{"formula": "GeHfO3", "sg": "R3m", "xc": "DFT (r2SCAN)", "electron band mass [m_e]": 0.65}
{"formula": "NiPtY", "sg": "Imma", "xc": "DFT (r2SCAN)", "remark": "doubtful: the average over energy may be far from the value at the Fermi level itself, and can even change the other way", "D(E) averaged from about 0.2 eV below to about 0.2 eV above EF [states/eV per atom]": 0.503}
{"formula": "PtPdSi", "sg": "F-43m", "xc": "DFT (PBEsol)", "D(E) averaged from about 0.2 eV below to about 0.2 eV above EF [states/eV per atom]": 0.457, "Fermi-surface average of vF [10⁵ m/s]": 6.340}
{"formula": "SnCd2SiAs4", "sg": "I-4", "xc": "DFT (r2SCAN)", "electron band mass [m_e]": 0.04}
{"formula": "Ir2Si", "sg": "P-62m", "xc": "DFT (r2SCAN)", "density [g/cm^3]": 16.43, "nearest-neighbor distance averaged over all atoms [Å]": 2.355, "a-axis length [Å]": 6.177, "lattice constant c [Å]": 3.786, "average distance from the Ir site to the atoms in its nearest-neighbour shell [Å]": 2.659, "lab value": "Ir2Si (Pnma): density 17.066 g/cm³ (X-ray)"}
{"formula": "CrW2S4Se2", "sg": "P3m1", "xc": "HSE12", "theoretical band gap [eV]": 1.24}
{"formula": "AlLuLa2O6", "sg": "R-3", "xc": "DFT (PBEsol)", "Hill shear modulus [GPa]": 35.80, "VRH Young's modulus [GPa]": 100.2, "c11 [GPa]": 278.3, "c12 [GPa]": 133.9, "c13 [GPa]": 99.54, "c33 [GPa]": 267.6}
{"formula": "Zn7S2Te5", "sg": "R3m", "xc": "DFT (r2SCAN)", "softest optical mode frequency at q = 0 (negative if unstable) [1/cm]": 26.16, "direction-averaged lattice contribution to the thermal conductivity at 300 K [W/(m·K)]": 6.243, "κph(300 K) perpendicular to the c axis [W/(m·K)]": 6.405, "lattice thermal conductivity parallel to c (300 K) [W/(m·K)]": 5.919, "κl,avg (300 K, no isotope scattering) [W/(m·K)]": 6.390}
{"formula": "Sr2NaO6I", "sg": "R-3", "xc": "DFT (LDA)", "softest optical mode frequency at q = 0 (negative if unstable) [1/cm]": 53.46}
{"formula": "CaBr2 (calcium dibromide)", "sg": "R-3m", "case": "lattice fixed to that of CaCl2", "xc": "rev-vdW-DF2", "theoretical band gap [eV]": 3.75}
{"formula": "TiVPd2Si4", "sg": "P4/mmm", "xc": "DFT (r2SCAN)", "D(E) averaged from about 0.2 eV below to about 0.2 eV above EF [states/eV per atom]": 0.600}
{"formula": "Pb2HgICl3", "sg": "Cm", "xc": "DFT (PBEsol)", "ΔHf [eV atom⁻¹]": -0.87}
{"formula": "Co2CaSiSb", "sg": "I4mm", "case": "ε_biax = -1.2% in the (001) plane", "xc": "hybrid DFT (HSE06)", "softest optical mode frequency at q = 0 (negative if unstable) [1/cm]": 170.3}
{"formula": "HfRuRhIn", "sg": "F-43m", "xc": "DFT (r2SCAN)", "remark": "without LO-TO splitting", "highest Γ-point phonon frequency [1/cm]": 200}
{"formula": "PdLaGeP", "sg": "P4/nmm", "xc": "DFT (r2SCAN)", "density [g/cm^3]": 6.737, "nearest-neighbor distance averaged over all atoms [Å]": 2.523, "a-axis length [Å]": 4.224, "lattice constant c [Å]": 9.639, "average distance from the P site to the atoms in its nearest-neighbour shell [Å]": 2.304}
{"formula": "ZnNiY2", "sg": "P4/mmm", "xc": "rMS-RPBEl", "D(E) averaged from about 0.2 eV below to about 0.2 eV above EF [states/eV per atom]": 0.608, "Fermi-surface average of vF [10⁵ m/s]": 4.710}
{"formula": "alpha-ZrSi", "sg": "Pnma", "xc": "DFT (PBEsol)", "D(E) averaged from about 0.2 eV below to about 0.2 eV above EF [states/eV per atom]": 0.260}
{"formula": "Mg3BN3", "sg": "P63/mmc", "case": "+1.5% uniaxial strain along [1-100]", "xc": "DFT (PBEsol)", "remark": "without LO-TO splitting", "highest Γ-point phonon frequency [1/cm]": 1808}
{"formula": "AlAuSeS", "sg": "P2", "xc": "DFT (PBEsol)", "ΔHf [eV atom⁻¹]": -0.59}
{"formula": "KBaSb", "sg": "F-43m", "xc": "WC", "remark": "doubtful", "directionally averaged hole effective mass (harmonic mean) [m_e]": 1.093}
{"formula": "AlZnIr2", "sg": "I4/mmm", "xc": "BLYP", "D(E) averaged from about 0.4 eV below to about 0.4 eV above EF [states/eV per atom]": 0.323}
{"formula": "Au3Pt", "sg": "C2/m", "case": "+2.4% biaxial strain parallel to (001), zero out-of-plane strain", "xc": "DFT (LDA)", "remark": "doubtful: the average over energy may be far from the value at the Fermi level itself, and can even change the other way", "D(E) averaged from about 0.2 eV below to about 0.2 eV above EF [states/eV per atom]": 0.412}
{"formula": "RbTaO3 (rubidium tantalate)", "sg": "R-3", "xc": "MACE-MPA-0 (machine-learned potential)", "ΔHf [eV atom⁻¹]": -2.77}
{"formula": "AuAgSr2O4", "sg": "C2/m", "xc": "DFT (r2SCAN)", "remark": "without LO-TO splitting", "highest Γ-point phonon frequency [1/cm]": 554}